Computed values

crystal  space group  functional  result
Nb3S  I-42m, #121  r²SCAN  per-atom electron population of the occupied Nb(4d) states 4.3; centroid of the occupied Nb 4d PDOS (EF = 0) -2.30 eV; per-atom electron population of the occupied S(3p) states 4.2; centroid of the occupied S 3p PDOS (EF = 0) -6.70 eV
LaHg2  P6/mmm, #191  r²SCAN  unscreened free-carrier plasma energy ħω_p 4.72 eV; minimum unscreened plasma energy over polarizations 4.04 eV; lowest plasmon frequency 6.77 eV; −ε1/ε2 at 633 nm 0.65; solar absorptance of an opaque sample 39 %; visible light transmission (VLT) through a 10 nm film 32 %
La2GaBi4  P-4m2, #115  r2SCAN+rVV10  reflectance at 450 nm 51 %; reflectance at 550 nm 52 %; reflectance at 633 nm 55 %; reflectance at 650 nm 55 %
SrMg3Ga2  Immm  r²SCAN  V/N 24.1 Å³ per atom
C28H30N4O14S2  P-1  r2SCAN+rVV10  nearest-neighbour O–S distance 1.46 Å
Ti2AuSn  I4/mmm, #139  r²SCAN  plasma energy ħω_p 3.45 eV; square root of the mean-square Fermi velocity 5.86 ×10⁵ m/s; interconnect figure of merit ρλ 24.9 ×10⁻¹⁶ Ω m²; minimum plasma frequency 1.37 eV; maximum Drude plasma frequency 4.11 eV; product of resistivity and electron mean free path along the most favourable axis 17.8 ×10⁻¹⁶ Ω m²
Na3Ce2SmS6  C2/m, #12  r²SCAN  electron effective mass perpendicular to the ab plane 1.3 m₀; electron effective mass along b 1.8 m₀; me* along a 1.8 m₀
MgPd2Pt4  C2/m, #12  r²SCAN  elastic tensor component C46 10.9 GPa
Na4Sc3AlS8  R-3m, #166  r²SCAN  Vzz(Sc) 0.80 ×10²¹ V/m²; EFG asymmetry parameter η at the Sc site 0.34; Sc NQCC (absolute value) 4.27 MHz; highest ν_NQR(Sc) 0.903 MHz; Vzz(Al) -0.169 ×10²¹ V/m²; EFG asymmetry parameter η at the Al site 0.00
Ti6C3O2  C2/m, #12  r²SCAN  interband imaginary permittivity ε″ at 3 eV 8.3; interband imaginary permittivity ε″ at 5 eV 8.3
FrSc(CO3)2  C2/c  r²SCAN  electron effective mass along b 0.85 m₀; electron effective mass me* at 11° from a 0.91 m₀; me* (11° from c*) 2.1 m₀
CsPu2O8  P1, #1  r2SCAN shifted to the HSE06 gap  589 nm refractive index along an indicatrix axis inclined at 38° to a 1.81; principal refractive index at 589 nm (10° from b) 2.09; RI at 589 nm (22° from the c axis) 2.64